Calculations on C6H12MgO14P2 (P-1) with HSE06 hybrid DFT yield an optical dielectric constant of 2.47, a refractive index of 1.57, a birefringence of 0.164, a normal-incidence reflectivity from ε∞ of 0.049 and an electronic part of the polarisability (αel) of 24.7 Å³ per formula unit.
Calculations on BaSrMgTeO6 (F-43m, cubic) with r2SCAN meta-GGA yield an optical dielectric constant of 3.60, an ionic dielectric constant ε_ion of 13.5, a refractive index of 1.90, a birefringence of 0.000, a normal-incidence reflectivity from ε∞ of 0.096 and an electronic part of the polarisability (αel) of 14.4 Å³ per formula unit.
Calculations on LiAl(CN2)2 (Pbcn) with HSE06 hybrid DFT yield an optical dielectric constant of 3.45, a refractive index of 1.86, a birefringence of 0.529, a normal-incidence reflectivity from ε∞ of 0.090 and an electronic part of the polarisability (αel) of 8.48 Å³ per formula unit.
With HSE06 hybrid DFT, we obtain for Cs2RuCl6 (Fm-3m) an optical dielectric constant of 3.22, a refractive index of 1.80, a birefringence of 0.000, a normal-incidence reflectivity from ε∞ of 0.081 and an electronic part of the polarisability (αel) of 26.3 Å³ per formula unit.
With r2SCAN meta-GGA, we obtain for barium copper sulfur fluoride (P4/nmm, tetragonal) an optical dielectric constant of 5.07, an ionic dielectric constant ε_ion of 8.37, a refractive index of 2.25, a birefringence of 0.340, a normal-incidence reflectivity from ε∞ of 0.148 and an electronic part of the polarisability (αel) of 10.4 Å³ per formula unit.
With HSE06 hybrid DFT, we obtain for CaFe3O(PO4)3 (P21/m, monoclinic) an optical dielectric constant of 3.38, a refractive index of 1.84, a birefringence of 0.050, a normal-incidence reflectivity from ε∞ of 0.087 and an electronic part of the polarisability (αel) of 25.3 Å³ per formula unit.
Calculations on FePtGaO6 (P-31c) with HSE06 hybrid DFT yield an optical dielectric constant of 39.0, a refractive index of 6.25, a birefringence of 2.401, a normal-incidence reflectivity from ε∞ of 0.524 and an electronic part of the polarisability (αel) of 20.7 Å³ per formula unit.
Calculations on Ba6PN2F3 (C2/m, monoclinic) with r²SCAN and r²SCAN+rVV10 (remark: has imaginary modes) yield an optical dielectric constant of 5.33, a refractive index of 2.31, a birefringence of 0.253, a normal-incidence reflectivity from ε∞ of 0.157, an electronic part of the polarisability (αel) of 41.4 Å³ per formula unit and a highest polar LO phonon frequency of 382 1/cm.
Calculations on LiNbO3-type zinc metastannate with r2SCAN meta-GGA yield an optical dielectric constant of 4.33, an ionic dielectric constant ε_ion of 11.5, a refractive index of 2.08, a birefringence of 0.035, a normal-incidence reflectivity from ε∞ of 0.123 and an electronic part of the polarisability (αel) of 7.05 Å³ per formula unit.
Calculations on Cs4Bi2MnCl12 (R-3m, rhombohedral) with r²SCAN+U+rVV10 and HSE06 yield an optical dielectric constant of 3.18, an ionic dielectric constant ε_ion of 5.06, a refractive index of 1.78, a birefringence of 0.001, a normal-incidence reflectivity from ε∞ of 0.079 and an electronic part of the polarisability (αel) of 59.5 Å³ per formula unit.
Calculations on AgZn2GaS4 (I-42m, tetragonal) with HSE06 hybrid DFT yield an optical dielectric constant of 5.46, a refractive index of 2.34, a birefringence of 0.017, a normal-incidence reflectivity from ε∞ of 0.161 and an electronic part of the polarisability (αel) of 23.4 Å³ per formula unit.
Calculations on MgTiN2 (Pnma, orthorhombic) with r2SCAN meta-GGA yield an optical dielectric constant of 7.53, an ionic dielectric constant ε_ion of 72.4, a refractive index of 2.74, a birefringence of 0.277, a normal-incidence reflectivity from ε∞ of 0.217 and an electronic part of the polarisability (αel) of 7.48 Å³ per formula unit.
With HSE06 hybrid DFT, we obtain for SrAu2O4 (I41/a) an optical dielectric constant of 5.34, a refractive index of 2.31, a birefringence of 0.319, a normal-incidence reflectivity from ε∞ of 0.157 and an electronic part of the polarisability (αel) of 13.9 Å³ per formula unit.
Calculations on DySCl (P21/c, monoclinic) with HSE06 hybrid DFT yield an optical dielectric constant of 4.45, a refractive index of 2.11, a birefringence of 0.173, a normal-incidence reflectivity from ε∞ of 0.127 and an electronic part of the polarisability (αel) of 9.40 Å³ per formula unit.
Calculations on Y2IrO6 (P42/mnm, tetragonal) with r²SCAN and HSE06 yield an optical dielectric constant of 5.58, an ionic dielectric constant ε_ion of 16.4, a refractive index of 2.36, a birefringence of 0.029, a normal-incidence reflectivity from ε∞ of 0.164 and an electronic part of the polarisability (αel) of 17.5 Å³ per formula unit.
With r2SCAN meta-GGA, we obtain for Cu2ZrSeS2 (C2/m) an optical dielectric constant of 9.44, an ionic dielectric constant ε_ion of 5.19, a refractive index of 3.07, a birefringence of 0.512, a normal-incidence reflectivity from ε∞ of 0.259 and an electronic part of the polarisability (αel) of 21.3 Å³ per formula unit.
Calculations on KMg(NH)(NH2) (Pnma, orthorhombic) with HSE06 hybrid DFT yield an optical dielectric constant of 2.76, a refractive index of 1.66, a birefringence of 0.037, a normal-incidence reflectivity from ε∞ of 0.062 and an electronic part of the polarisability (αel) of 7.44 Å³ per formula unit.
Calculations on silver gallium selenide (P-4m2, tetragonal) with HSE06 hybrid DFT yield an optical dielectric constant of 7.06, a refractive index of 2.66, a birefringence of 0.041, a normal-incidence reflectivity from ε∞ of 0.205 and an electronic part of the polarisability (αel) of 15.6 Å³ per formula unit. In the lab, AgGaSe2 (I-42d) shows an electronic permittivity of 6.8 (298 K) and a size of the birefringence of 0.033 (at 10600 nm). In the lab, AgGaSe2 (chalcopyrite, I-42d) shows a refractive index of 2.6 (mid-infrared).
Calculations on Na3BiMg2O6 (C2/m, monoclinic) with r2SCAN meta-GGA yield an optical dielectric constant of 3.38, an ionic dielectric constant ε_ion of 5.43, a refractive index of 1.84, a birefringence of 0.155, a normal-incidence reflectivity from ε∞ of 0.087 and an electronic part of the polarisability (αel) of 14.6 Å³ per formula unit.
Calculations on Ba2ZnF6 (Cmce, orthorhombic) with r2SCAN meta-GGA yield an optical dielectric constant of 2.51, an ionic dielectric constant ε_ion of 9.94, a refractive index of 1.59, a birefringence of 0.003, a normal-incidence reflectivity from ε∞ of 0.051 and an electronic part of the polarisability (αel) of 10.9 Å³ per formula unit.
With HSE06 hybrid DFT, we obtain for RbMnSb (P4/nmm, tetragonal) an optical dielectric constant of 7.09, a refractive index of 2.66, a birefringence of 0.482, a normal-incidence reflectivity from ε∞ of 0.206 and an electronic part of the polarisability (αel) of 14.9 Å³ per formula unit.
Calculations on BaNiCo3O8 (R-3m, rhombohedral) with r²SCAN+U and HSE06 yield an optical dielectric constant of 6.41, an ionic dielectric constant ε_ion of 8.08, a refractive index of 2.53, a birefringence of 1.124, a normal-incidence reflectivity from ε∞ of 0.188 and an electronic part of the polarisability (αel) of 27.1 Å³ per formula unit.
Calculations on sodium metathioborate (R-3c, rhombohedral) with r2SCAN meta-GGA yield an optical dielectric constant of 3.86, an ionic dielectric constant ε_ion of 4.91, a refractive index of 1.96, a birefringence of 0.357, a normal-incidence reflectivity from ε∞ of 0.106 and an electronic part of the polarisability (αel) of 9.53 Å³ per formula unit.
With HSE06 hybrid DFT, we obtain for BaCaPtO3 (C2/m, monoclinic) an optical dielectric constant of 5.03, a refractive index of 2.24, a birefringence of 0.194, a normal-incidence reflectivity from ε∞ of 0.147 and an electronic part of the polarisability (αel) of 12.7 Å³ per formula unit.
With r²SCAN and r²SCAN+rVV10, we obtain for Sr2ZnBiP (P21/m) an optical dielectric constant of 10.3, an ionic dielectric constant ε_ion of 7.07, a refractive index of 3.21, a birefringence of 0.917, a normal-incidence reflectivity from ε∞ of 0.275 and an electronic part of the polarisability (αel) of 27.6 Å³ per formula unit.
Calculations on CaMnTeO6 (P-31c, trigonal) with r²SCAN+U and HSE06 yield an optical dielectric constant of 3.98, an ionic dielectric constant ε_ion of 6.39, a refractive index of 2.00, a birefringence of 0.365, a normal-incidence reflectivity from ε∞ of 0.111 and an electronic part of the polarisability (αel) of 13.3 Å³ per formula unit.
Calculations on Hg2SnSe4 (I-4) with r²SCAN and r²SCAN+rVV10 yield an optical dielectric constant of 9.52, an ionic dielectric constant ε_ion of 7.66, a refractive index of 3.09, a birefringence of 0.064, a normal-incidence reflectivity from ε∞ of 0.261 and an electronic part of the polarisability (αel) of 34.8 Å³ per formula unit.
Calculations on Cd4ZnSe5 (R3m) with r²SCAN and r²SCAN+rVV10 yield an optical dielectric constant of 6.55, an ionic dielectric constant ε_ion of 3.40, a refractive index of 2.56, a birefringence of 0.009, a normal-incidence reflectivity from ε∞ of 0.192 and an electronic part of the polarisability (αel) of 42.1 Å³ per formula unit.
With r²SCAN+U and HSE06, we obtain for K2Co(HPO3)2·2H2O (C2/m) an optical dielectric constant of 2.39, an ionic dielectric constant ε_ion of 4.00, a refractive index of 1.55, a birefringence of 0.069, a normal-incidence reflectivity from ε∞ of 0.046 and an electronic part of the polarisability (αel) of 16.7 Å³ per formula unit.
Calculations on zirconium selenite (P21/c, monoclinic) with HSE06 hybrid DFT yield an optical dielectric constant of 3.31, a refractive index of 1.82, a birefringence of 0.157, a normal-incidence reflectivity from ε∞ of 0.084 and an electronic part of the polarisability (αel) of 14.9 Å³ per formula unit.
Calculations on chalcopyrite AgGaS2 (I-42d) with HSE06 hybrid DFT yield an optical dielectric constant of 5.73, a refractive index of 2.39, a birefringence of 0.054, a normal-incidence reflectivity from ε∞ of 0.169 and an electronic part of the polarisability (αel) of 12.6 Å³ per formula unit. Measurements on it find an electronic permittivity of 5.7 (chalcopyrite), a refractive index of 2.4 (chalcopyrite) and a size of the birefringence of 0.053 (single crystal, negative (ne < no)).
With HSE06 hybrid DFT, we obtain for HfP2O6F2 (P-3m1, trigonal) an optical dielectric constant of 2.55, a refractive index of 1.60, a birefringence of 0.113, a normal-incidence reflectivity from ε∞ of 0.053 and an electronic part of the polarisability (αel) of 11.9 Å³ per formula unit.